Simulation summary

## Mg2Pd3Ti2O12 (space group P-1)
r²SCAN+U, at 300 K with vibrations results
volume at 300 K with vibrations by r2SCAN+U: 11.21 Å³ per atom